Calculations on CaLaSi2 [#38] with r2SCAN yield a lattice constant a of 3.942 Å, a lattice constant b of 4.554 Å, a lattice constant c of 11.01 Å, a density of 3.950 g/cm³ and a mean distance to the nearest neighbour of 2.797 Å.